Computed values

Compound & Symmetry & Functional & Volume [Å³/atom] \\
\hline
C4H9NO4Se & #7 & r²SCAN+D3(BJ) & 10 \\